r2SCAN + spin-orbit coupling run on Rb4S4V in P4_2/nmc finished: local orbital moment on V for spin quantisation along the c axis = -0.005 μ_B, orbital moment per V atom (M ∥ a) = -0.022 μ_B
r2SCAN shifted to the HSE06 gap run on BaF8Mg2 in C2/m finished: refractive index for 589 nm light polarised at an angle of 36° to the a-axis = 1.44, refractive index along the b axis at 589 nm = 1.49, 589 nm refractive index for polarization 35° off the c-axis = 1.65
r2SCAN+rVV10 run on FeTe (iron monotelluride) in Cmme finished: B/G ratio = 1.35, v_l = 2.79 km/s, transverse wave speed c_T = 1.70 km/s, average acoustic velocity = 1.88 km/s, T_D = 191 K, minimum lattice thermal conductivity = 0.40 W/m-K
r2SCAN shifted to the HSE06 gap run on AsBiCNa2O7 in P2_1/m finished: refractive index extrapolated to infinite wavelength = 1.74, high-frequency dielectric constant ε_∞ = 3.01, n(589 nm) = 1.77, double refraction at long wavelengths = 0.056, birefringence Δn at 589 nm = 0.058, Abbe value = 30
r2SCAN meta-GGA run on Co4GaLa4 in C2/m finished: ΔE_f = -0.12 eV per atom
r2SCAN meta-GGA run on CsF6HgK in P3m1 finished: fluorine 2p occupation number per atom = 5.6, occupied F 2p band center relative to the valence band maximum = -1.69 eV
r2SCAN meta-GGA run on ZrFe6Ge6 in P6/mmm (remark: metallic, and in good metals electrons carry most of the heat) finished: κ_e at room temperature (Wiedemann–Franz, PBEsol) = 5.6 W/m-K, B/G ratio = 1.61, v_l = 5.77 km/s, transverse wave speed c_T = 3.36 km/s, average acoustic velocity = 3.73 km/s, T_D = 462 K, minimum lattice thermal conductivity = 1.2 W/m-K
r2SCAN shifted to the HSE06 gap run on GeNa2Se4Zr in P2/m finished: computed absorption onset relative to the band gap = 0.84 eV, direct optical absorption onset E_onset at 10 μm⁻¹ = 1.92 eV, ideal solar cell efficiency η (thickness L = 0.5 μm, direct absorption) = 11.6 %
r2SCAN meta-GGA run on MoNiV in P4/nmm (remark: metallic, and in good metals electrons carry most of the heat) finished: B/G ratio = 2.42, v_l = 6.51 km/s, transverse wave speed c_T = 3.36 km/s, average acoustic velocity = 3.76 km/s, T_D = 475 K, minimum lattice thermal conductivity = 1.3 W/m-K
r2SCAN meta-GGA run on Nb2Rh9Sc in P4/mmm finished: elastic stiffness C11 = 379 GPa, elastic stiffness C12 = 180 GPa, elastic stiffness C13 = 177 GPa, elastic stiffness C33 = 370 GPa, elastic stiffness C44 = 167 GPa, elastic stiffness C66 = 175 GPa
r2SCAN+rVV10 run on AuInS2 in Pccm finished: B/G ratio = 1.88, v_l = 2.79 km/s, transverse wave speed c_T = 1.56 km/s, average acoustic velocity = 1.73 km/s, T_D = 180 K, minimum lattice thermal conductivity = 0.40 W/m-K
r2SCAN meta-GGA run on Rh2Sr2Zn15 in R-3m finished: perceptual lightness L* = 84, redness (a*) = 1, color parameter b* = 2, C* value in CIELAB color space = 3